We ran r2SCAN+rVV10 on the reaction [C4H7O2]* + MoO2Cl2 → Cl* + [C4H7O2]MoO2Cl at a full inhibitor layer of butanoic acid (bound by nPrCOOH + OH* → C4H7O2* + H2O; 3.4 per nm²) on amorphous SiO2 with 4.1 OH per nm² (1.45 nm² cell) (remark: not checked against measurements; one patch of a glass that a learned potential made; the slab has a lower form) and found that its apparent activation energy relative to the separated reactants is 1.08 eV, its energy barrier with respect to the adsorbed state is 1.87 eV, its ΔE, separated reactants → adsorbed products is -0.49 eV and its overall energy change of reaction from isolated reactants to isolated products is 0.50 eV.